Calculated properties

Task: estimate the DFT (r2SCAN) result for Y3BC3 (P4/mmm).
Answer: unscreened plasma frequency 1.99 eV, rms band velocity at the Fermi level 3.85 ×10⁵ m/s, ρλ 50.6 ×10⁻¹⁶ Ω m², smallest intraband plasma frequency 1.90 eV, maximum plasma frequency 2.16 eV and resistivity × MFP along the best axis 42.3 ×10⁻¹⁶ Ω m²

Task: estimate the DFT (r2SCAN) result for Pa$_{8}$HfS$_{17}$ (C2/m).
Answer: unscreened plasma frequency 0.63 eV, rms band velocity at the Fermi level 0.85 ×10⁵ m/s, ρλ 111 ×10⁻¹⁶ Ω m², smallest intraband plasma frequency 0.54 eV, maximum plasma frequency 0.76 eV and resistivity × MFP along the best axis 77.2 ×10⁻¹⁶ Ω m²

Q: What does r2SCAN+U give for SrLaTi$_{2}$O$_{6}$ (I-42m)?
A: The unscreened plasma frequency is 2.67 eV, the rms band velocity at the Fermi level is 4.17 ×10⁵ m/s, the ρλ is 28.7 ×10⁻¹⁶ Ω m², the smallest intraband plasma frequency is 2.59 eV, the maximum plasma frequency is 2.83 eV and the resistivity × MFP along the best axis is 26.2 ×10⁻¹⁶ Ω m².

Task: estimate the DFT (r2SCAN) result for Y$_{5}$As$_{3}$ (P6$_{3}$/mcm).
Answer: unscreened plasma frequency 2.38 eV, rms band velocity at the Fermi level 2.78 ×10⁵ m/s, ρλ 25.8 ×10⁻¹⁶ Ω m², smallest intraband plasma frequency 2.13 eV, maximum plasma frequency 2.82 eV and resistivity × MFP along the best axis 19.0 ×10⁻¹⁶ Ω m²

Task: estimate the DFT (r2SCAN) result for Ba$_{2}$CaSn$_{2}$ (C2/m).
Answer: unscreened plasma frequency 0.33 eV, rms band velocity at the Fermi level 1.70 ×10⁵ m/s, ρλ 814 ×10⁻¹⁶ Ω m², smallest intraband plasma frequency 0.18 eV, maximum plasma frequency 0.40 eV and resistivity × MFP along the best axis 543 ×10⁻¹⁶ Ω m²

Task: estimate the DFT (r2SCAN) result for V$_{2}$MnNiIr$_{2}$Al$_{2}$ (P-4m2).
Answer: unscreened plasma frequency 3.79 eV, rms band velocity at the Fermi level 3.41 ×10⁵ m/s, ρλ 12.4 ×10⁻¹⁶ Ω m², smallest intraband plasma frequency 3.31 eV, maximum plasma frequency 4.60 eV and resistivity × MFP along the best axis 9.60 ×10⁻¹⁶ Ω m²

Q: What does DFT (r2SCAN) give for Ti$_{4}$BN$_{2}$ (Cmcm)?
A: The unscreened plasma frequency is 2.85 eV, the rms band velocity at the Fermi level is 3.12 ×10⁵ m/s, the ρλ is 20.5 ×10⁻¹⁶ Ω m², the smallest intraband plasma frequency is 2.52 eV, the maximum plasma frequency is 3.29 eV and the resistivity × MFP along the best axis is 14.8 ×10⁻¹⁶ Ω m².

Task: estimate the DFT (r2SCAN) result for Ba$_{2}$In$_{5}$Sn$_{3}$ (Ibam).
Answer: unscreened plasma frequency 4.24 eV, rms band velocity at the Fermi level 7.99 ×10⁵ m/s, ρλ 23.3 ×10⁻¹⁶ Ω m², smallest intraband plasma frequency 1.92 eV, maximum plasma frequency 5.18 eV and resistivity × MFP along the best axis 16.0 ×10⁻¹⁶ Ω m²

Task: estimate the r2SCAN+U result for Tl3CdNp2O9 (P-3m1).
Answer: unscreened plasma frequency 1.36 eV, rms band velocity at the Fermi level 1.74 ×10⁵ m/s, ρλ 50.0 ×10⁻¹⁶ Ω m², smallest intraband plasma frequency 0.99 eV, maximum plasma frequency 1.51 eV and resistivity × MFP along the best axis 41.2 ×10⁻¹⁶ Ω m²

Q: What does DFT (r2SCAN) give for Gd$_{2}$Be$_{2}$GeSi (P-6m2)?
A: The unscreened plasma frequency is 3.77 eV, the rms band velocity at the Fermi level is 5.01 ×10⁵ m/s, the ρλ is 19.8 ×10⁻¹⁶ Ω m², the smallest intraband plasma frequency is 3.23 eV, the maximum plasma frequency is 4.01 eV and the resistivity × MFP along the best axis is 16.5 ×10⁻¹⁶ Ω m².

Q: What does DFT (r2SCAN) give for MgGa$_{5}$ (P-62m)?
A: The unscreened plasma frequency is 10.13 eV, the rms band velocity at the Fermi level is 13.5 ×10⁵ m/s, the ρλ is 6.77 ×10⁻¹⁶ Ω m², the smallest intraband plasma frequency is 9.88 eV, the maximum plasma frequency is 10.61 eV and the resistivity × MFP along the best axis is 6.22 ×10⁻¹⁶ Ω m².

Q: What does DFT (r2SCAN) give for Ca$_{2}$RhPdN (P4/mmm)?
A: The unscreened plasma frequency is 4.34 eV, the rms band velocity at the Fermi level is 5.68 ×10⁵ m/s, the ρλ is 15.6 ×10⁻¹⁶ Ω m², the smallest intraband plasma frequency is 2.74 eV, the maximum plasma frequency is 6.44 eV and the resistivity × MFP along the best axis is 7.60 ×10⁻¹⁶ Ω m².